CuSiO3 [P63/m], (21-30) surface by r2SCAN+U+rVV10 => surface energy per unit area 0.2 J/m2
CuGe2P3 [Cc], (001) surface by r²SCAN (remark: may be polar) => surface energy per unit area 0.9 J/m2
trigonal Ca7Mg2Sb2Te6(01-16) slab [P-3m1, No. 164] by r2SCAN+rVV10 => surface energy per unit area 0.6 J/m2
orthorhombic KSnCl3(001) slab [Pna2_1, No. 33] by r2SCAN+rVV10 (remark: perhaps lowered by a distortion) => surface energy per unit area 0.3 J/m2
tetragonal Mo3GaSi5(001) slab [I4mm, No. 107] by r²SCAN => surface energy per unit area 1.8 J/m2
monoclinic SnGeO4(10-2) slab [P2_1/c, No. 14] by r²SCAN => surface energy per unit area 1.5 J/m2
MgRe2N4 [P63/mmc], (10-11) surface by r²SCAN => surface energy per unit area 2.3 J/m2
orthorhombic Zr2GaSi3(001) slab [Amm2, No. 38] by r²SCAN => surface energy per unit area 1.7 J/m2
Pd3Pb3Bi4 [Cmcm], (041) surface by r²SCAN => surface energy per unit area 0.5 J/m2
KBaPt3AuTl2In2 [Pm], (100) surface by GGA-PBEsol => surface energy per unit area 0.6 J/m2
tetragonal scheelite BiVO4(114) slab [I4_1/a, No. 88] by r2SCAN+U (remark: perhaps lowered by a distortion) => surface energy per unit area 0.5 J/m2
monoclinic RbBiO2(110) slab [C2/c, No. 15] by r²SCAN => surface energy per unit area 0.3 J/m2
La2Rh4Pb3 [Cmce], (101) surface by r2SCAN+rVV10 => surface energy per unit area 1.1 J/m2
LaIr2Ga2 [P4/nmm], (001) surface by r²SCAN => surface energy per unit area 1.6 J/m2
monoclinic Os4GeSi3(001) slab [P2_1, No. 4] by r²SCAN (remark: may be polar) => surface energy per unit area 2.2 J/m2
orthorhombic CsNO3(211) slab [Pnma, No. 62] by r2SCAN+rVV10 => surface energy per unit area 0.2 J/m2
orthorhombic MnSn5O12(100) slab [Pmmm, No. 47] by r2SCAN+rVV10 => surface energy per unit area 1.4 J/m2
rhombohedral CoAl2VO6(0001) slab [R3, No. 146] by r²SCAN (remark: may be polar) => surface energy per unit area 1.3 J/m2
monoclinic YWSbO6(012) slab [P2/c, No. 13] by r²SCAN => surface energy per unit area 0.6 J/m2
Bi2S3 [Ia-3], (111) surface by r2SCAN+rVV10 => surface energy per unit area 0.4 J/m2
orthorhombic HfGeSi(001) slab [Cmcm, No. 63] by r²SCAN => surface energy per unit area 1.4 J/m2
trigonal CsTh2As2P(0001) slab [P3m1, No. 156] by r2SCAN+rVV10 => surface energy per unit area 0.5 J/m2
1T-MoS2 [P-3m1], (10-11) surface by r2SCAN+D4 (remark: perhaps lowered by a distortion) => surface energy per unit area 0.3 J/m2
tetragonal K3Sr2Ca2Bi3F20(001) slab [I4_1/amd, No. 141], another cut by r²SCAN (remark: may be polar) => surface energy per unit area 2.4 J/m2
half-Heusler MnAuSn(100) slab by r²SCAN => surface energy per unit area 1.0 J/m2
tetragonal AlTiSbO6(100) slab [P4_2nm, No. 102] by r²SCAN => surface energy per unit area 1.3 J/m2
rhombohedral Zn7Be24GeTe32(01-12) slab [R3m, No. 160] by r²SCAN => surface energy per unit area 0.3 J/m2
monoclinic Bi2MnS4(001) slab [C2/m, No. 12] by r2SCAN+rVV10 => surface energy per unit area 0.3 J/m2
cubic Cd3BeTe4(210) slab [P-43m, No. 215] by r2SCAN+rVV10 => surface energy per unit area 0.5 J/m2
kappa-Al2O3(102) slab by r²SCAN => surface energy per unit area 1.8 J/m2 [observed: Al2O3 (phase not stated): mean surface energy = 0.905 J/m² (face)]
tetragonal La2SnO(110) slab [I-42d, No. 122] by r²SCAN => surface energy per unit area 0.6 J/m2
tetragonal MgZn2F6(110) slab [P4_2/mnm, No. 136] by r²SCAN => surface energy per unit area 0.6 J/m2